First-principles data

| compound | space group | method | remark | E_form [eV/atom] |
|---|---|---|---|---|
| Ni2Ti2N3F3 | R3 | PBE | - | -1.36 |
| K₂PbSnBr₆ | P4/mmm | PET-OMat-S (machine-learned potential) | - | -1.30 |
| ordered Ge₀.₅Si₀.₅C | R3m | PET-OMat-S (machine-learned potential) | - | 0.07 |
| Ge₂SiC₃ | P3m1 | MACE-MPA-0 (machine-learned potential) | doubtful: it includes the strain energy of another functional's geometry | 0.78 |
| Ba2HfMnO6 | P4/mmm | PBE | not the ground state | -2.74 |
| WTiSe₃Te | P3m1 | vdW-DF | doubtful: it includes the strain energy of another functional's geometry | -0.51 |
| BaHfTi2O7 | Imma | LDA | - | -3.39 |
| YScInN₃ | Cm | r²SCAN | - | -1.35 |
| ordered Mn₃Ge₀.₅Si₀.₅ | P4/mmm | PET-OMat-S (machine-learned potential) | not the ground state | -0.23 |
| Ni₃Cu₄ | C2/m | PET-OMat-S (machine-learned potential) | - | 0.02 |
| Heusler TaRu2Al | Fm-3m | MACE-MPA-0 (machine-learned potential) | - | -0.73 |
| TiMoRu₂Si₂ | Pmc2₁ | r²SCAN | doubtful: it includes the strain energy of another functional's geometry | -0.64 |